Relaxed structures from a DFT study of Al(CH3)2 adsorbed on Al-terminated γ-TiAl(110) precovered with 17.5 F per nm²

They can include metastable forms and reference structures, such as a clean host or a free molecule. Learned potentials proposed many of the starting structures, and made any amorphous part.

A slab (Al49C2F24H6Ti36), relaxed in rev-vdW-DF2 with the first 48 atoms held:
117
Lattice="12.1905 0 0 -4.0635 11.2331 0 0 0 27.5" pbc="T T F"
Al 0 1.404 6
Al 4.064 1.404 6
Al 8.127 1.404 6
Al 0 4.212 6
Al 4.064 4.212 6
Al 8.127 4.212 6
Al 0 7.021 6
Al 4.064 7.021 6
Al 8.127 7.021 6
Al 0 9.829 6
Al 4.064 9.829 6
Al 8.127 9.829 6
Ti 2.032 0 7.404
Ti 6.095 0 7.404
Ti 10.159 0 7.404
Ti 2.032 2.808 7.404
Ti 6.095 2.808 7.404
Ti 10.159 2.808 7.404
Ti -2.032 5.617 7.404
Ti 2.032 5.617 7.404
Ti 6.095 5.617 7.404
Ti -2.032 8.425 7.404
Ti 2.032 8.425 7.404
Ti 6.095 8.425 7.404
Al 0 1.404 8.808
Al 4.064 1.404 8.808
Al 8.127 1.404 8.808
Al 0 4.212 8.808
Al 4.064 4.212 8.808
Al 8.127 4.212 8.808
Al 0 7.021 8.808
Al 4.064 7.021 8.808
Al 8.127 7.021 8.808
Al 0 9.829 8.808
Al 4.064 9.829 8.808
Al 8.127 9.829 8.808
Ti 2.032 0 10.212
Ti 6.095 0 10.212
Ti 10.159 0 10.212
Ti 2.032 2.808 10.212
Ti 6.095 2.808 10.212
Ti 10.159 2.808 10.212
Ti -2.032 5.617 10.212
Ti 2.032 5.617 10.212
Ti 6.095 5.617 10.212
Ti -2.032 8.425 10.212
Ti 2.032 8.425 10.212
Ti 6.095 8.425 10.212
Al 4.072 1.398 11.617
Al 8.117 1.427 11.641
Al 0.006 4.232 11.615
Al 4.059 4.206 11.609
Al 0.042 6.995 11.598
Al 4.033 7.004 11.567
Al 0.056 9.812 11.588
Al 4.011 9.82 11.564
Al 8.124 9.834 11.573
Al 0.009 1.37 11.664
Al 8.12 4.211 11.653
Al 8.108 7.056 11.662
Ti 6.039 2.814 12.905
Ti 10.192 2.804 12.935
Ti 6.038 5.679 12.934
Ti 5.942 11.145 12.915
Ti -1.918 11.169 12.949
Ti 1.975 2.836 12.952
Ti 2.119 5.583 13.029
Ti 2.061 8.385 12.982
Ti 5.883 8.424 13.034
Ti 6.141 0.013 13.085
Ti -1.874 8.42 13.055
Ti 9.925 5.61 13.166
Al 8.137 9.716 14.134
F -1.128 6.961 14.426
Al 8.121 7.211 14.378
F 10.399 1.289 14.514
F -1.374 4.152 14.549
F -1.19 9.866 14.527
Al 0.074 1.252 14.567
F 1.944 1.279 14.633
F 6.334 4.214 14.604
F 5.343 6.948 14.554
F 5.352 9.815 14.552
Al 8.12 4.526 14.9
Al 7.546 1.298 15.012
Al 0.433 4.09 15.116
Al 4.922 1.372 15.163
Al 3.172 4.218 15.179
Al 0.645 6.963 15.163
Al 3.543 6.954 15.181
Al 0.621 9.877 15.171
Al 3.542 9.859 15.19
F 8.507 2.791 15.362
F 8.136 10.945 15.555
F 4.05 2.787 15.822
F -0.045 2.474 15.892
F 8.317 0.105 16.128
F 4.126 5.436 16.11
F -0.045 5.537 16.11
F 0.044 8.412 16.1
F 4.11 8.399 16.147
F 4.083 0.124 16.152
F 7.654 7.34 16.193
F 6.306 1.733 16.322
F 2.078 6.926 16.337
F 2.088 9.893 16.345
F 1.864 3.97 16.378
F 7.921 4.829 16.677
Al 7.828 6.357 17.725
H -1.796 6.607 17.664
H 5.442 5.584 18.313
C 9.611 6.686 18.433
H 5.613 7.325 18.57
C 6.132 6.359 18.678
H -2.504 7.696 18.868
H 9.871 5.977 19.235
H 6.274 6.19 19.757

A slab (Al49C2F24H6Ti36), relaxed in rev-vdW-DF2 with the first 48 atoms held:
117
Lattice="12.1905 0 0 -4.0635 11.2331 0 0 0 27.5" pbc="T T F"
Al 0 1.404 6
Al 4.064 1.404 6
Al 8.127 1.404 6
Al 0 4.212 6
Al 4.064 4.212 6
Al 8.127 4.212 6
Al 0 7.021 6
Al 4.064 7.021 6
Al 8.127 7.021 6
Al 0 9.829 6
Al 4.064 9.829 6
Al 8.127 9.829 6
Ti 2.032 0 7.404
Ti 6.095 0 7.404
Ti 10.159 0 7.404
Ti 2.032 2.808 7.404
Ti 6.095 2.808 7.404
Ti 10.159 2.808 7.404
Ti -2.032 5.617 7.404
Ti 2.032 5.617 7.404
Ti 6.095 5.617 7.404
Ti -2.032 8.425 7.404
Ti 2.032 8.425 7.404
Ti 6.095 8.425 7.404
Al 0 1.404 8.808
Al 4.064 1.404 8.808
Al 8.127 1.404 8.808
Al 0 4.212 8.808
Al 4.064 4.212 8.808
Al 8.127 4.212 8.808
Al 0 7.021 8.808
Al 4.064 7.021 8.808
Al 8.127 7.021 8.808
Al 0 9.829 8.808
Al 4.064 9.829 8.808
Al 8.127 9.829 8.808
Ti 2.032 0 10.212
Ti 6.095 0 10.212
Ti 10.159 0 10.212
Ti 2.032 2.808 10.212
Ti 6.095 2.808 10.212
Ti 10.159 2.808 10.212
Ti -2.032 5.617 10.212
Ti 2.032 5.617 10.212
Ti 6.095 5.617 10.212
Ti -2.032 8.425 10.212
Ti 2.032 8.425 10.212
Ti 6.095 8.425 10.212
Al 0.03 1.423 11.598
Al 4.056 1.414 11.635
Al 0.002 4.25 11.647
Al 4.081 4.235 11.603
Al 8.095 4.177 11.636
Al 8.115 7.008 11.6
Al 4.086 7.056 11.616
Al -0.016 9.81 11.582
Al 8.14 9.824 11.574
Al 8.111 1.397 11.677
Al -0.022 6.982 11.668
Al 4.065 9.847 11.687
Ti 2.051 2.847 12.86
Ti 6.032 2.859 12.933
Ti 2.143 5.644 12.927
Ti -2.068 8.452 12.926
Ti -2.036 11.215 12.925
Ti 1.965 11.201 12.934
Ti 10.36 2.794 13.048
Ti 9.999 5.546 12.977
Ti 6.063 5.683 13.033
Ti 2.001 8.379 12.954
Ti 6.164 8.429 12.964
Ti 6.247 11.228 13.002
Al 8.371 1.226 14.321
F 1.85 4.219 14.533
Al -0.161 7.014 14.527
F 1.567 9.812 14.523
F 5.774 1.327 14.608
Al 3.948 1.422 14.627
F 2.131 1.528 14.564
F -1.991 6.953 14.58
F 2.527 6.964 14.61
Al -0.324 9.818 14.639
Al 8.229 9.994 14.6
Al 0.019 3.999 14.664
F 9.371 4.37 14.731
Al 4.41 6.999 15.013
Al 5.087 4.276 15.22
Al 7.186 7.261 15.227
Al 11.301 1.48 15.348
Al 5.158 9.972 15.298
F 7.876 2.5 15.512
F 3.945 8.64 15.646
F 3.824 11.226 15.577
F -0.025 5.586 15.656
F 3.877 0.019 15.82
F 4.107 2.814 15.798
F -0.09 8.336 15.796
F 8.241 8.615 15.849
F 0.169 0.112 15.916
Al 7.997 4.261 15.878
F 4.001 5.488 16.035
F 0.203 2.852 16.078
F 8.119 6.029 16.176
F 5.823 7.201 16.387
F 6.324 4.168 16.599
F 10.274 1.632 16.836
F 5.936 10.071 16.789
F 8.929 3.892 17.351
H 7.295 1.262 18.031
Al 9.567 2.435 18.324
H -0.441 3.709 18.778
C 8.011 1.397 18.857
H 8.313 0.39 19.185
C 11.048 3.114 19.384
H 7.468 1.864 19.694
H -0.563 2.292 19.835
H 10.703 3.753 20.211

A slab (Al49C2F24H6Ti36), relaxed in rev-vdW-DF2 with the first 48 atoms held:
117
Lattice="12.1905 0 0 -4.0635 11.2331 0 0 0 27.5" pbc="T T F"
Al 0 1.404 6
Al 4.064 1.404 6
Al 8.127 1.404 6
Al 0 4.212 6
Al 4.064 4.212 6
Al 8.127 4.212 6
Al 0 7.021 6
Al 4.064 7.021 6
Al 8.127 7.021 6
Al 0 9.829 6
Al 4.064 9.829 6
Al 8.127 9.829 6
Ti 2.032 0 7.404
Ti 6.095 0 7.404
Ti 10.159 0 7.404
Ti 2.032 2.808 7.404
Ti 6.095 2.808 7.404
Ti 10.159 2.808 7.404
Ti -2.032 5.617 7.404
Ti 2.032 5.617 7.404
Ti 6.095 5.617 7.404
Ti -2.032 8.425 7.404
Ti 2.032 8.425 7.404
Ti 6.095 8.425 7.404
Al 0 1.404 8.808
Al 4.064 1.404 8.808
Al 8.127 1.404 8.808
Al 0 4.212 8.808
Al 4.064 4.212 8.808
Al 8.127 4.212 8.808
Al 0 7.021 8.808
Al 4.064 7.021 8.808
Al 8.127 7.021 8.808
Al 0 9.829 8.808
Al 4.064 9.829 8.808
Al 8.127 9.829 8.808
Ti 2.032 0 10.212
Ti 6.095 0 10.212
Ti 10.159 0 10.212
Ti 2.032 2.808 10.212
Ti 6.095 2.808 10.212
Ti 10.159 2.808 10.212
Ti -2.032 5.617 10.212
Ti 2.032 5.617 10.212
Ti 6.095 5.617 10.212
Ti -2.032 8.425 10.212
Ti 2.032 8.425 10.212
Ti 6.095 8.425 10.212
Al 0.005 1.379 11.579
Al 8.171 1.431 11.628
Al -0.005 4.243 11.613
Al 4.064 4.212 11.638
Al 4.089 7 11.626
Al 8.097 7.02 11.62
Al 4.098 9.849 11.602
Al 8.085 9.819 11.59
Al 4.059 1.379 11.652
Al 8.1 4.178 11.669
Al -0.003 7.05 11.658
Al 0 9.842 11.662
Ti 6.179 0.004 12.9
Ti 1.997 2.799 12.851
Ti 2.045 5.612 12.9
Ti 10.103 5.64 12.88
Ti 2.147 8.45 12.899
Ti -2.141 8.491 12.95
Ti -2.15 11.209 12.942
Ti 10.377 2.729 13.033
Ti 6.126 11.217 13.044
Ti 5.907 2.825 13.1
Ti 6.17 5.617 13.076
Ti 6.004 8.429 13.071
Al -0.104 7.013 14.446
Al 0.097 9.857 14.415
F 6.812 1.252 14.472
F 2.193 1.435 14.548
F 1.867 4.185 14.543
F 9.749 4.32 14.534
F -1.933 7.039 14.562
F 2.334 7.033 14.586
F 1.94 9.839 14.569
F -2.65 9.864 14.607
Al 4.018 1.642 14.7
Al 0.051 4.024 14.676
Al 7.897 4.383 14.675
Al 4.236 7.07 14.678
Al 8.605 1.313 15.061
Al 7.709 9.875 15.102
Al 11.37 1.528 15.272
Al 7.12 6.919 15.35
Al 4.945 9.687 15.262
Al 4.985 4.097 15.36
F 4.081 0.023 15.624
F -0.029 5.61 15.641
F 0.021 8.427 15.625
F 8.031 2.92 15.765
F 3.979 5.576 15.759
F 8.191 8.279 15.909
F 8.225 5.602 16.029
F 4.028 11.059 16.038
F 0.094 0.169 16.052
F 3.829 2.803 16.119
F 0.095 2.913 16.145
F 4.001 8.328 16.056
F 9.974 1.523 16.409
F 6.297 9.786 16.45
F 5.792 4.253 16.997
F 6.247 6.856 16.97
Al 5.962 5.583 18.276
H 3.476 6.282 18.308
H 8.399 4.811 18.602
C 4.206 5.922 19.048
C 7.623 5.262 19.238
H 3.788 5.01 19.504
H 8.037 6.199 19.643
H 4.262 6.678 19.848
H 7.466 4.59 20.097

A slab (Al49C2F24H6Ti36), relaxed in rev-vdW-DF2 with the first 48 atoms held:
117
Lattice="12.1905 0 0 -4.0635 11.2331 0 0 0 27.5" pbc="T T F"
Al 0 1.404 6
Al 4.064 1.404 6
Al 8.127 1.404 6
Al 0 4.212 6
Al 4.064 4.212 6
Al 8.127 4.212 6
Al 0 7.021 6
Al 4.064 7.021 6
Al 8.127 7.021 6
Al 0 9.829 6
Al 4.064 9.829 6
Al 8.127 9.829 6
Ti 2.032 0 7.404
Ti 6.095 0 7.404
Ti 10.159 0 7.404
Ti 2.032 2.808 7.404
Ti 6.095 2.808 7.404
Ti 10.159 2.808 7.404
Ti -2.032 5.617 7.404
Ti 2.032 5.617 7.404
Ti 6.095 5.617 7.404
Ti -2.032 8.425 7.404
Ti 2.032 8.425 7.404
Ti 6.095 8.425 7.404
Al 0 1.404 8.808
Al 4.064 1.404 8.808
Al 8.127 1.404 8.808
Al 0 4.212 8.808
Al 4.064 4.212 8.808
Al 8.127 4.212 8.808
Al 0 7.021 8.808
Al 4.064 7.021 8.808
Al 8.127 7.021 8.808
Al 0 9.829 8.808
Al 4.064 9.829 8.808
Al 8.127 9.829 8.808
Ti 2.032 0 10.212
Ti 6.095 0 10.212
Ti 10.159 0 10.212
Ti 2.032 2.808 10.212
Ti 6.095 2.808 10.212
Ti 10.159 2.808 10.212
Ti -2.032 5.617 10.212
Ti 2.032 5.617 10.212
Ti 6.095 5.617 10.212
Ti -2.032 8.425 10.212
Ti 2.032 8.425 10.212
Ti 6.095 8.425 10.212
Al 0.018 1.405 11.64
Al 4.067 1.387 11.583
Al 4.068 4.213 11.596
Al 8.083 4.18 11.613
Al 4.101 7.02 11.592
Al 8.097 7.005 11.582
Al 4.075 9.836 11.62
Al 8.112 9.846 11.587
Al 8.138 1.432 11.676
Al 0.011 4.24 11.668
Al -0.007 6.997 11.676
Al -0.01 9.797 11.651
Ti 6.088 0.048 12.903
Ti 2.103 2.779 12.893
Ti 2.163 5.618 12.946
Ti 10.028 5.591 12.905
Ti -2.168 8.418 12.919
Ti 2.149 8.356 12.938
Ti -2.025 11.232 12.928
Ti 6.094 11.196 12.943
Ti 5.984 2.824 13.044
Ti 6.076 5.626 13.046
Ti 6.165 8.42 13.01
Ti 10.367 2.814 13.097
Al -0.148 6.977 14.365
Al 0.065 9.746 14.44
F 2.456 1.428 14.505
F 9.431 4.251 14.474
F 1.854 4.154 14.568
F -1.996 6.976 14.564
F 2.63 7.013 14.584
F -2.55 9.789 14.559
F 1.893 9.778 14.566
Al 0.077 3.871 14.921
Al 4.342 1.419 14.993
Al 7.782 9.814 15.003
Al 7.158 1.385 15.144
Al 7.624 4.22 15.072
Al 4.476 7.009 15.085
Al 11.014 1.352 15.166
Al 4.86 4.153 15.23
Al 7.239 7.035 15.241
Al 5.017 10 15.151
F -0.053 5.61 15.555
F -0.012 8.319 15.621
F 0.149 0.204 15.74
F -0.22 10.989 15.716
F 4.034 8.63 15.847
F 8.028 0.008 15.956
F 8.147 2.675 15.965
F 3.928 5.507 16.022
F 8.174 5.695 16.046
F 8.226 8.353 16.038
F 3.852 2.85 16.052
F 5.783 1.228 16.296
F 6.2 4.171 16.421
F 5.882 7.057 16.419
F 6.316 9.984 16.385
F 0.459 3.38 16.654
F 10.646 1.728 16.912
H 10.065 4.711 17.912
Al -0.511 2.712 18.083
H 1.224 0.848 18.32
C 10.554 4.16 18.733
C 0.665 1.484 19.025
H -1.061 4.896 19.316
H 9.752 3.788 19.39
H 1.406 2.015 19.643
H 0.107 0.813 19.697

A slab (Al48F24Ti36), relaxed in rev-vdW-DF2 with the first 48 atoms held:
108
Lattice="12.1905 0 0 -4.0635 11.2331 0 0 0 27.5" pbc="T T F"
Al 0 1.404 6
Al 4.064 1.404 6
Al 8.127 1.404 6
Al 0 4.212 6
Al 4.064 4.212 6
Al 8.127 4.212 6
Al 0 7.021 6
Al 4.064 7.021 6
Al 8.127 7.021 6
Al 0 9.829 6
Al 4.064 9.829 6
Al 8.127 9.829 6
Ti 2.032 0 7.404
Ti 6.095 0 7.404
Ti 10.159 0 7.404
Ti 2.032 2.808 7.404
Ti 6.095 2.808 7.404
Ti 10.159 2.808 7.404
Ti -2.032 5.617 7.404
Ti 2.032 5.617 7.404
Ti 6.095 5.617 7.404
Ti -2.032 8.425 7.404
Ti 2.032 8.425 7.404
Ti 6.095 8.425 7.404
Al 0 1.404 8.808
Al 4.064 1.404 8.808
Al 8.127 1.404 8.808
Al 0 4.212 8.808
Al 4.064 4.212 8.808
Al 8.127 4.212 8.808
Al 0 7.021 8.808
Al 4.064 7.021 8.808
Al 8.127 7.021 8.808
Al 0 9.829 8.808
Al 4.064 9.829 8.808
Al 8.127 9.829 8.808
Ti 2.032 0 10.212
Ti 6.095 0 10.212
Ti 10.159 0 10.212
Ti 2.032 2.808 10.212
Ti 6.095 2.808 10.212
Ti 10.159 2.808 10.212
Ti -2.032 5.617 10.212
Ti 2.032 5.617 10.212
Ti 6.095 5.617 10.212
Ti -2.032 8.425 10.212
Ti 2.032 8.425 10.212
Ti 6.095 8.425 10.212
Al 0.016 1.417 11.626
Al 4.076 1.417 11.634
Al -0.003 4.241 11.649
Al 4.079 4.227 11.601
Al 8.095 4.194 11.623
Al 4.075 7.049 11.604
Al 8.118 7.015 11.617
Al 0 9.813 11.578
Al 8.131 9.833 11.609
Al 8.12 1.393 11.655
Al -0.019 6.978 11.665
Al 4.054 9.836 11.653
Ti 2.056 2.85 12.867
Ti 6.067 2.862 12.92
Ti 2.122 5.628 12.916
Ti 2.001 8.396 12.945
Ti -2.041 8.457 12.924
Ti -1.993 11.217 12.919
Ti 1.996 11.187 12.921
Ti 10.2 0.028 12.999
Ti 10.275 2.796 13.04
Ti 9.987 5.503 13.03
Ti 6.039 5.676 12.977
Ti 6.123 8.437 12.978
F 5.895 1.334 14.547
F 1.839 4.216 14.528
Al -0.151 7.012 14.549
F 1.615 9.806 14.53
Al 8.209 9.957 14.509
Al 4.044 1.432 14.61
F 2.216 1.537 14.566
Al -0.008 4.065 14.627
F 2.494 6.95 14.586
F -1.977 6.966 14.579
Al -0.278 9.818 14.639
F 9.275 4.363 14.82
Al 8.845 1.337 15.033
Al 4.387 6.991 15
Al 11.499 1.488 15.2
Al 5.18 4.27 15.233
Al 7.176 7.314 15.233
Al 5.147 9.826 15.306
F -0.003 5.604 15.69
F 3.881 8.575 15.736
F 3.918 11.172 15.731
F 3.963 0.033 15.796
F 0.253 0.091 15.815
F 7.838 2.585 15.786
F 4.228 2.791 15.81
F -0.06 8.343 15.799
F 8.289 8.637 15.805
F 0.199 2.858 16.032
F 3.998 5.45 15.961
F 8.142 6.11 16.145
Al 8.196 4.318 16.273
F 10.114 1.498 16.381
F 5.806 7.143 16.37
F 6.395 4.33 16.605
F 6.043 9.892 16.729
F 9.09 4.101 17.643
